According to r2SCAN+rVV10, the reaction O-[C3H9Si]* + MoCl5 → O-MoCl4* + [C3H9Si]Cl at a full inhibitor layer of (dimethylamino)trimethylsilane (bound by SiMe3(NMe2) + H* → SiC3H9* + C2H7N; 2.8 per nm²), less one molecule per cell, on Cu2O(100) with 5.6 bridging OH per nm² (a model of copper's native oxide) (1.43 nm² cell) (remark: an unconfirmed saddle) has a reacting Si-Cl distance at the transition state of 2.22 Å, a reacting Mo-O distance at the transition state of 1.88 Å, a reacting Si-O distance at the transition state of 2.28 Å and a reacting Mo-Cl distance at the transition state of 2.51 Å.

At the r2SCAN+rVV10 level, the reaction O-[C3H9Si]* + Si2Cl6 → O-Si(SiCl3)Cl2* + [C3H9Si]Cl at a full inhibitor layer of (dimethylamino)trimethylsilane (bound by SiMe3(NMe2) + H* → SiC3H9* + C2H7N; 2.8 per nm²), less one molecule per cell, on amorphous SiO2 surface with an OH density of 4.1 nm⁻² (A = 1.45 nm² per cell) (remark: one patch of a glass that a learned potential made; the slab has a lower form) shows a reacting Si-Cl distance at the transition state (shorter of two) of 2.11 Å, a reacting Si-Cl distance at the transition state (longer of two) of 3.21 Å, a reacting Si-O distance at the transition state (shorter of two) of 1.81 Å and a reacting Si-O distance at the transition state (longer of two) of 2.59 Å.

According to r2SCAN+rVV10, the reaction Si2Cl6 → Si(SiCl3)Cl2* + Cl* at a full inhibitor layer of butanethiol (bound by BuSH → C4H9S* + ½ H2; 6.1 per nm²), less one molecule per cell, on bare Cu(111) (1.48 nm² cell) has a reacting Si-Cl distance at the transition state of 2.22 Å and a reacting Cl-Cu distance at the transition state of 3.23 Å.

According to r2SCAN+rVV10, the reaction O-[C3H9Si]* + MoO2Cl2 → O-MoO2Cl* + [C3H9Si]Cl at a full inhibitor layer of (dimethylamino)trimethylsilane (bound by SiMe3(NMe2) + H* → SiC3H9* + C2H7N; 3.4 per nm²) on amorphous InGaZnO4 surface with an OH density of 6.9 nm⁻² (A = 1.16 nm² per cell) (remark: one patch of a glass that a learned potential made; the slab has a lower form) has a reacting Si-Cl distance at the transition state of 2.30 Å, a reacting Mo-O distance at the transition state of 1.96 Å, a reacting Si-O distance at the transition state of 2.31 Å and a reacting Mo-Cl distance at the transition state of 2.63 Å.

According to r2SCAN+rVV10, the reaction O-[C2H6ClSi]* + MoCl5 → O-MoCl4* + [C2H6ClSi]Cl at a full inhibitor layer of dichlorodimethylsilane (bound by SiMe2Cl2 + H* → SiC2H6Cl* + HCl; 3.6 per nm²), less one molecule per cell, on amorphous Al2O3 surface with an OH density of 7.2 nm⁻² (A = 1.11 nm² per cell) (remark: an unconfirmed saddle; one patch of a glass that a learned potential made; the slab has a lower form) has a reacting Si-Cl distance at the transition state of 2.29 Å, a reacting Mo-O distance at the transition state of 1.94 Å, a reacting Si-O distance at the transition state of 1.94 Å and a reacting Mo-Cl distance at the transition state of 2.49 Å.

According to r2SCAN+rVV10, the reaction O-[C3H9Si]* + HfCl4 → O-HfCl3* + [C3H9Si]Cl at a full inhibitor layer of (dimethylamino)trimethylsilane (bound by SiMe3(NMe2) + H* → SiC3H9* + C2H7N; 2.0 per nm²) on beta-Si3N4 (0001) with 6.0 OH and 6.0 NH groups per nm² (A = 1.50 nm² per cell) (remark: the slab has a lower form) has a reacting Si-Cl distance at the transition state of 2.50 Å, a reacting Hf-O distance at the transition state of 2.19 Å, a reacting Si-O distance at the transition state of 2.32 Å and a reacting Hf-Cl distance at the transition state of 2.46 Å.

According to r2SCAN+rVV10, the reaction O-[C3H9Si]* + HfCl4 → O-HfCl3* + [C3H9Si]Cl at a full inhibitor layer of (dimethylamino)trimethylsilane (bound by SiMe3(NMe2) + H* → SiC3H9* + C2H7N; 3.9 per nm²), less one molecule per cell, on amorphous Ta2O5 surface with an OH density of 4.7 nm⁻² (A = 1.27 nm² per cell) (remark: one patch of a glass that a learned potential made; the slab has a lower form) has a reacting Si-Cl distance at the transition state of 2.50 Å, a reacting Hf-O distance at the transition state of 2.16 Å, a reacting Si-O distance at the transition state of 2.16 Å and a reacting Hf-Cl distance at the transition state of 2.55 Å.

At the r2SCAN+rVV10 level, the reaction O-[C5H13O2Si]* + MoCl5 → O-MoCl4* + [C5H13O2Si]Cl at a full inhibitor layer of trimethoxy(propyl)silane (bound by Si(nPr)(OMe)3 + H* → SiC5H13O2* + CH4O; 2.0 per nm²) on amorphous TiO2 surface with an OH density of 4.1 nm⁻² (A = 1.46 nm² per cell) (remark: an unconfirmed saddle; one patch of a glass that a learned potential made) shows a reacting Si-Cl distance at the transition state of 2.43 Å, a reacting Mo-O distance at the transition state of 1.97 Å, a reacting Si-O distance at the transition state of 1.86 Å and a reacting Mo-Cl distance at the transition state of 2.49 Å.

According to r2SCAN+rVV10, the reaction O-[C3H9Si]* + HfCl4 → O-HfCl3* + [C3H9Si]Cl at a full inhibitor layer of (dimethylamino)trimethylsilane (bound by SiMe3(NMe2) + H* → SiC3H9* + C2H7N; 2.5 per nm²), less one molecule per cell, on amorphous HfO2 surface with an OH density of 6.7 nm⁻² (A = 1.19 nm² per cell) (remark: one patch of a glass that a learned potential made) has a reacting Si-Cl distance at the transition state of 2.38 Å, a reacting Hf-O distance at the transition state of 1.98 Å, a reacting Si-O distance at the transition state of 2.30 Å and a reacting Hf-Cl distance at the transition state of 2.59 Å.

According to r2SCAN+rVV10, the reaction O-[C3H9Si]* + MoCl5 → O-MoCl4* + [C3H9Si]Cl at a full inhibitor layer of (dimethylamino)trimethylsilane (bound by SiMe3(NMe2) + H* → SiC3H9* + C2H7N; 2.5 per nm²), less one molecule per cell, on disordered RuO2 layer on Ru(0001), with 3.8 OH per nm² (a model of ruthenium's native oxide) (1.57 nm² cell) (remark: a surface atom is drawn up, over an unknown barrier; an unconfirmed saddle; one patch of a glass that a learned potential made; other bonds change too) has a reacting Si-Cl distance at the transition state of 2.35 Å, a reacting Mo-O distance at the transition state of 1.84 Å, a reacting Si-O distance at the transition state of 2.26 Å and a reacting Mo-Cl distance at the transition state of 2.51 Å.